Calculated properties

PBE predicts that Al4As3P [P-43m] has a softest optical mode frequency at q = 0 (negative if unstable) of 99.85 cm-1, a direction-averaged optical dielectric constant of 9.202, a long-wavelength refractive index n∞ averaged over polarisation directions of 3.034 and a refractive index difference ne − no of 0.000.
MACE-MPA-0 (machine-learned potential) gives Na2SrSnO4 [P-6m2] an average volume per atom of 16.6 Å3/atom.
r2SCAN predicts that HfH₂ [I4/mmm] (cell parameters taken from TiH₂) (remark: doubtful) has a mean Fermi speed of 4.803 10⁵ m/s.
PBEsol predicts that a 2D sheet of PtSe₂ (remark: without LO-TO splitting) has a highest Γ-point phonon frequency of 230 cm-1.
vdW-DF predicts that a sheet of VTe2 has an in-plane ⟨Y2D⟩ of 7.21 N/m and a largest local magnetic moment (spin contribution) of 1.572 Bohr magnetons.
AM05 gives ordered HgS₀.₅Se₀.₅ [P4̄m2] a C44 of 23.17 GPa, a Voigt-Reuss-Hill Poisson ratio ν_VRH of 0.361, an isotropic aggregate VP of 3.078 km s⁻¹, a polycrystalline transverse sound velocity of 1.434 km s⁻¹ and a Debye characteristic temperature from elastic data of 159.3 K.
PBE predicts that PtCoGeSi [Pmn21] has a theoretical density of 10.29 g cm⁻³, a mean NN distance of 2.400 Å, a lattice parameter a of 3.508 Å, a b-axis lattice constant of 5.412 Å, a length of lattice vector c of 6.033 Å and an average of the 10 shortest interatomic distances from the Co site of 2.626 Å.
r2SCAN predicts that Mn₂HgF₆ [P4₂/mnm] has a magnetization M of 0.00 μB per atom.
MACE-MPA-0 (machine-learned potential) gives ZrAl3 [Pm-3m] (on the lattice of RhAl3) a softest optical mode frequency at q = 0 (negative if unstable) of 287.2 cm-1.
PET-OMat-S (machine-learned potential) gives MoGe3 [Pm-3n] an isotropic aggregate VP of 4.972 km s⁻¹, a polycrystalline transverse sound velocity of 2.738 km s⁻¹ and a Debye characteristic temperature from elastic data of 359.5 K.
LDA predicts that Ba₂NI [R3̄m] has a computed electronic band gap of 0.98 eV.
PET-OMAD-S (machine-learned potential) gives ordered Hf₀.₅Ti₀.₅Se₂ [P4̄m2] a softest optical mode frequency at q = 0 (negative if unstable) of -76.70 cm-1.
PBEsol predicts that Ga₃AsSb₂ [I4̄m2] (+2.4% [001] uniaxial strain, lateral dimensions fixed) has a softest optical mode frequency at q = 0 (negative if unstable) of 52.50 cm-1.
PBE gives Fe₂MnPt₃Ni₂ [Pmmm] (remark: not the ground state) an electronic density of states near the Fermi level (within about 0.2 eV) of 0.815 states/eV per atom, a spin polarization P close to the Fermi level of -35.81 % and a largest local magnetic moment (spin contribution) of 3.270 Bohr magnetons.
PBE predicts that willemite-II Si₃N₄ (-1.5% biaxial strain parallel to (111)) has an E_strain of 8.342 meV/atom and an average of the two in-plane principal stresses (tension taken as positive) of -9.270 GPa.
rigid-ion Morse (force field) predicts that ZnO [P63mc] has a C44 of 35.62 GPa, a Voigt-Reuss-Hill Poisson ratio ν_VRH of 0.382, an isotropic aggregate VP of 5.922 km s⁻¹, a polycrystalline transverse sound velocity of 2.584 km s⁻¹ and a Debye characteristic temperature from elastic data of 383.2 K. Experimentally, ZnO (hexagonal, P63mc) has a Poisson's ratio of 0.358 (polycrystal, 293 K). Experimentally, ZnO (wurtzite, P63mc) has a transverse speed of sound of 2945 m/s. Experimentally, ZnO (zincite, P63mc) has a longitudinal speed of sound of 6.4 km/s and a Debye temperature of 410 K (from elastic constants).